At the PET-MAD-S 1.6 (machine-learned potential) level, Au2CaSnS3Te (Cm, No. 8) (remark: without LO-TO splitting) shows an ω_max(Γ) of 365 cm⁻¹.

At the r²SCAN level, Ca4PAsI2 (P2/m, No. 10) shows a direction-averaged hole mass mh (harmonic mean) of 0.723 m_e, an isotropic shear modulus μ (Hill approximation) of 22.55 GPa, a Hill-averaged Young's modulus of 55.69 GPa, a Poisson's ratio (Voigt–Reuss–Hill average) of 0.235, a longitudinal acoustic velocity (polycrystalline average) of 4.279 km s⁻¹ and a vt (polycrystal) of 2.519 km s⁻¹.

At the LDA level, CdZnSi2P4 (I-4, No. 82) shows an atomic volume of 20 Å^3/atom.

According to WC, MgZnSe2 (R-3m, No. 166) has a K0 of 70 GPa.

According to PBEsol, V3Zn6AlGa2 (C2/m, No. 12) has a heat of formation of -0.2 eV per atom.

According to PBEsol, Mg3HgTe4 (P-43m) (+3% uniaxial strain along [001]) has an atomic volume of 34 Å^3/atom.

At the optB88-vdW level, Sc2PN (P4/mmm, No. 123) shows a density of electronic states g(E) within roughly 0.2 eV on either side of the Fermi level of 0.075 states/eV per atom.

At the optB88-vdW level, CaRuGa2 (P4/mmm, No. 123) shows a density of electronic states g(E) within roughly 0.2 eV on either side of the Fermi level of 0.337 states/eV per atom and a mean magnitude of the group velocity on the Fermi surface of 5.021 10⁵ m/s.

At the PET-MAD-S 1.6 (machine-learned potential) level, HgZn2S3 (Imm2, No. 44) shows an atomic volume of 22 Å^3/atom.

At the LAK level, Zn4SSe3 (P-4m2, No. 115) (remark: doubtful: it includes the strain energy of another functional's geometry) shows a heat of formation of -0.9 eV per atom.

According to PBEsol, TaTi5C4Si2 (P3m1, No. 156) has a room-temperature resistivity of 24 μΩ-cm.

At the r²SCAN-L level, Ti3VC4 (Pm-3m) (remark: doubtful) shows an excess enthalpy over a mechanical mixture of Fm-3m TiC and Fm-3m VC of 5.583 meV atom⁻¹.

At the M06-SX level, Ni2In3 (P-3m1) (+1.6% uniaxial strain along [11-20]) shows a density of electronic states g(E) within roughly 0.2 eV on either side of the Fermi level of 0.241 states/eV per atom.

At the SCAN+rVV10 level, GdScO2 (R-3m) shows a heat of formation of -3.1 eV per atom.

At the HSEsol level, Ca3SnSe4 (P4/mmm, No. 123) (-1.6% biaxial strain in the (001) plane) shows a calculated smallest direct gap of 0.438 eV.

According to HSE06, LaInSe3 (P21/m, No. 11) (on the lattice of YInSe3) has a calculated smallest direct gap of 2.464 eV.

At the HSE06 level, Sr5N2S2 (C2/m, No. 12) shows a conduction-band effective mass of 0.31 m_e.

According to r²SCAN, TaVIr2O8 (Immm, No. 71) (-1% biaxial strain in the (001) plane) has a net spin moment of 0.1 μB/atom.

At the MACE-MPA-0 (machine-learned potential) level, AgCuAl4 (P4/mmm) (remark: without LO-TO splitting) shows an ω_max(Γ) of 287 cm⁻¹.

According to BEEF-vdW, RbKP2F8 (C2, No. 5) has a heat of formation of -2.6 eV per atom.

According to r²SCAN, chalcopyrite MgSiAs2 (I-42d, No. 122) (-1% biaxial strain in the (110) plane) has a lowest optical phonon frequency at Γ (imaginary shown as negative) of 84.00 cm⁻¹, an orientation-averaged phonon thermal conductivity at 300 K of 20.56 W/mK, a phonon thermal conductivity κph in the plane normal to c at 300 K of 20.68 W/mK, a phonon thermal conductivity along the c-axis at 300 K of 20.34 W/mK and a directionally averaged lattice thermal conductivity at 300 K without isotope scattering of 20.81 W/mK.

At the GLLB-SC level, CaBiAsO6 (P312, No. 149) (+1% biaxial strain in the (11-20) plane) shows a calculated smallest direct gap of 3.775 eV.

According to optB88-vdW, MnFe2ZnN (P4/mmm, No. 123) has an atomic volume of 11 Å^3/atom.

According to HSE06, NaBiHf2O6 (Imm2, No. 44) (+2% uniaxial strain along [001]) has a calculated bandgap of 4.4 eV.